Simulation summary

| Crystal | Symmetry | Case | Functional | Remark | Result |
|---|---|---|---|---|---|
| C12H12N2O2 | P-1 | at 3 GPa | r2SCAN+rVV10 | - | CBM effective mass 1.99 m0 |
| HfPdAuAl | F-43m | - | HISS | - | incompressibility 165 GPa |
| MoS₃ | Pbcn | - | PET-MAD-S 1.6 (machine-learned potential) | doubtful: it relaxed to a cell whose proportions differ from the given one's by over 8% | volume per atom 22.0 Å³/atom |
| CrTa₂CN₂ | I4/mmm | - | PBEsol | without LO-TO splitting | top zone-centre optical mode 865 1/cm |
| LaFeSi₂ | Cmcm | - | HLE17 | - | average DOS within approximately ±0.2 eV of the Fermi level 0.543 states/eV per atom |
| AuSb3O6 | P2/m | - | HSE06 | - | theoretical energy gap 1.19 eV |
| HfNiGe₂ | Pmn2₁ | -1.5% biaxial strain in the (100) plane | PBEsol | - | volume per atom 15.3 Å³/atom |
| Sn2ReS3Se3 | Cm | - | OFR2 | - | theoretical energy gap 0.00 eV |